Computed values

| crystal | space group | case | theory | remark | result |
|---|---|---|---|---|---|
| TiNb2Hf2C5 | I4mm | 6 GPa | DFT-PBE | - | density of states within about 0.2 eV of the Fermi energy 0.270 states/eV per atom |
| WC-type MoN | - | - | DFT-PBEsol | - | density of states within about 0.2 eV of the Fermi energy 0.532 states/eV per atom; ⟨vF⟩ 6.369 10⁵ m/s |
| KAlRu2O6 | Imm2 | +1% biaxial strain in the (001) plane | r2SCAN+rVV10 | doubtful: the average over energy may be far from the value at the Fermi level itself, and can even change the other way | density of states within about 0.2 eV of the Fermi energy 0.594 states/eV per atom |
| Ga3PAsBi | Imm2 | on the lattice of In3PAsBi | TPSS | doubtful | density of states within about 0.2 eV of the Fermi energy 0.098 states/eV per atom |
| MoReTe4 | Cm | +2.25% shear strain between [010] and [100] | DFT (LDA) | - | density of states within about 0.2 eV of the Fermi energy 0.445 states/eV per atom |
| MoRu | P-6m2 | +2.4% biaxial strain in the (0001) plane, other dimensions held | r2SCAN+SOC | - | density of states within about 0.2 eV of the Fermi energy 0.968 states/eV per atom; ⟨vF⟩ 4.650 10⁵ m/s; E(ε) − E(0) 34.06 meV per atom; direction-averaged in-plane stress σip (positive for tension) 14.80 GPa |
| TaGe | F-43m | - | MS2 | - | density of states within about 0.2 eV of the Fermi energy 0.798 states/eV per atom; ⟨vF⟩ 3.905 10⁵ m/s |
| Al2NiCo | P4/mmm | +4.5% shear, axes [100] and [001] | DFT (r2SCAN) | - | density of states within about 0.2 eV of the Fermi energy 0.343 states/eV per atom; ⟨vF⟩ 6.462 10⁵ m/s; DOS spin polarization near EF 21.37 %; largest local spin magnetic moment μ_spin 0.776 μ_B |
| CoPdSi2 | P21 | +2.4% uniaxial strain along [100], other dimensions held | DFT (r2SCAN) | - | density of states within about 0.2 eV of the Fermi energy 0.410 states/eV per atom; E(ε) − E(0) 5.354 meV per atom; uniaxial stress (tension positive) 5.498 GPa |
| MoNbSe4 | P-6m2 | (0001)-plane biaxial strain: -0.75% | GFN1-xTB (tight binding) | doubtful: it relaxed to a cell whose proportions differ from the given one's by over 8% | density of states within about 0.2 eV of the Fermi energy 0.795 states/eV per atom; E(ε) − E(0) 0.777 meV per atom; direction-averaged in-plane stress σip (positive for tension) -1.010 GPa |
| TiMo2N3 | P-3m1 | 1.5 GPa | WC | - | density of states within about 0.2 eV of the Fermi energy 0.492 states/eV per atom |
| AuBSe2 | P3m1 | (0001)-plane biaxial strain: -4.5% | WC | - | density of states within about 0.2 eV of the Fermi energy 0.208 states/eV per atom |
| Co7Fe | Cmm2 | - | LAK | - | density of states within about 0.2 eV of the Fermi energy 0.766 states/eV per atom; DOS spin polarization near EF -71.63 %; largest local spin magnetic moment μ_spin 2.925 μ_B |
| NiLaSi2 | Cmcm | - | DFT-PBE | - | density of states within about 0.2 eV of the Fermi energy 0.446 states/eV per atom |
| CSi5 | P3m1 | - | DFT-PBE | - | density of states within about 0.2 eV of the Fermi energy 0.101 states/eV per atom |
| HfZrTa2Si4 | Pmm2 | - | DFT-PBEsol | - | density of states within about 0.2 eV of the Fermi energy 0.420 states/eV per atom |